gaseous Co(acac)(CO)2, acac: acetylacetonato by PBE0-D3(BJ) (remark: a ground state's spin is unsure) -> closest Co-O separation between the central atom and its ligands 1.907 Å, longest Co–O distance from central atom to ligand 1.997 Å, d(Co-C), centre to ligand 1.843 Å, IAO partial charge of the central Co atom 0.96 e, q(Co) of the central atom from Bader analysis 1.02 e